First-principles data

Formula; Space group; System; measured; Functional; Remark; Result
CuLaOS; P-6m2; (11-20) face, film thickness 8.0 Å; bulk CuLaOS (ZrCuSiAs type, P4/nmm): band gap 3.1 eV (direct); SCAN; -; computed VBM–CBM gap 2.0 eV
CoFe2O3; I4/mmm; (001) face, film thickness 19.0 Å; -; PET-OMat-S (machine-learned potential); -; γ_surf 0.7 J/m^2
CuO; P42/mmc; (101) face, film thickness 10.1 Å; -; PBE; doubtful: it includes the strain energy of another functional's geometry; γ_surf 0.8 J/m^2
ordered Al0.75In0.25As; P-43m; -; -; PBEsol; -; "unit-cell parameter a 5.772 Å; density 4.279 g/cm³; mean nearest-neighbour distance 2.484 Å; Al–neighbour distance averaged over the 4 closest atoms 2.467 Å"
Si2CGe; P3m1; (11-20) surface, 5.2 Å film; -; PBE; -; near-Fermi-level density of states (DOS, window half-width ≈ 0.2 eV) 0.469 states/eV per atom
zinc-blende AlP; F-43m; (110) surface, 13.5 Å film; -; PBEsol+D3; doubtful: it includes the strain energy of another functional's geometry; γ_surf 1.2 J/m^2
Bi2Sb4Te9; C2/m; freestanding sheet, thickness of 2 layers; -; PBE+D3(BJ); -; computed E_g^dir 0.480 eV
ordered Si0.5Ge2.5N4; Pm; neutral Ge monovacancy (V_Ge) (site 4 of 5), supercell size: 28 atoms; -; PBEsol; -; net spin magnetic moment per cell 4.001 μ_B
InMgMn6C2; Fm-3m; -; -; r2SCAN; -; net spin moment 2.0 μ_B/atom
VSiC2; P3m1; (11-20) face, film thickness 4.7 Å; -; LDA; -; work function Φ 4.9 eV
InF3; R-3c; (11-20) face, film thickness 10.8 Å; -; r²SCAN+D4; doubtful: it includes the strain energy of another functional's geometry; γ_surf 0.9 J/m^2
In3PAs2; P3m1; (11-20) face, film thickness 6.5 Å; -; PBE; -; γ_surf 0.5 J/m^2